Simulation summary

formula; symmetry; functional; compression modulus [GPa]
BaAgI5Br; P1; DFT-r2SCAN; 9
zinc iridium fluoride (ZnIrF6); #148; MACE-MPA-0 (machine-learned potential); 27
AgIn2AsS2; #119; MACE-MPA-0 (machine-learned potential); 51
Cs2MgGeCl6; Fm-3m; PET-MAD-S 1.6 (machine-learned potential); 31